Calculated properties

Al2As4Ba2Sr (C2/m, no. 12); HSE12s; calculated lowest direct band-gap energy E_dir 0.833 eV
Cd2HgTe3 (Cc), (010) surface, 13.8 Å film; HISS; calculated lowest direct band-gap energy E_dir 1.853 eV
Bi2O6S (C2/c, no. 15), (001) facet, 15.6 Å slab; hybrid DFT (HSE06); calculated lowest direct band-gap energy E_dir 4.539 eV
NiRb2S2 (Immm, no. 71), (010) facet, 10.7 Å slab; HISS; calculated lowest direct band-gap energy E_dir 1.733 eV
AgAuK2O4 (Amm2, no. 38), (010) facet, 8.6 Å slab; hybrid DFT (HSE06); calculated lowest direct band-gap energy E_dir 2.420 eV
Al2GaSb3 (Cc, no. 9), (010) facet, 13.0 Å slab; hybrid DFT (HSE06); calculated lowest direct band-gap energy E_dir 1.611 eV
Ge2HfO8Sn (Cmmm, no. 65); DFT (r2SCAN); calculated lowest direct band-gap energy E_dir 2.563 eV
InScSe2 (R3m, no. 160), (11-20) facet, 7.6 Å slab; HISS+SOC; calculated lowest direct band-gap energy E_dir 1.583 eV